a-SiO₂ with 4.1 surface OH sites per nm², etch step (*O)2SiF2 + HF(g) + iPrOH(g) → (*O)SiF3 + *OH + CH3(CH(CH3)(OH))(g) (HF breaking the Si-O back bond, with iPrOH as the proton's relay; once the site has reacted with 1 HF), 1.45 nm² slab cell, reaction at the Si with starting bonds of 1.57 and 1.58 Å to F and 1.60 and 1.61 Å to O, of which the 1.61 Å one is cleaved by HSE06-D3(BJ)//r2SCAN+rVV10 with a ωB97M-V cluster correction (remark: not checked against measurements; one patch of a glass that a learned potential made; one site of one small amorphous model; the surface is metastable, as it has a lower form) → co-adsorption energy of the two reactant molecules (negative if bound) -1.45 eV, relative energy of the separated products (separated reactants = 0) -0.58 eV, adsorbed product complex energy with respect to the isolated reactants -1.27 eV, desorption energy of the gas-phase product 0.68 eV
gas-phase reaction AlH(CH3)Br → Al(CH3)Br + H by a collision-limit estimate on CCSD(T)//PBE0-D3(BJ) with Lindemann falloff (remark: not checked against measurements) → log10 of the upper-bound rate coefficient in s⁻¹ (300 °C, 100 Pa N₂ buffer gas) -15.6
(2×1) reconstruction of clean Si(001), band of the bend of SiH bonded to three Si (2 modes per cell) at the reacting site after the step SiH2Cl2(g) → SiHCl2* + H* (at the two atoms of one dimer (bare Si and bare Si)), 2.4 nm² per periodic cell by PBEsol (remark: the product may have lower forms) → ω_harm (intensity-weighted mean) 580 cm^-1
two-atom system of uncharged Mg and Re in free space, lowest-lying state found, unrestricted orbitals by scalar-relativistic r2SCAN → N↑ − N↓ at 2.4 Å separation 5, N↑ − N↓ at 2.6 Å separation 5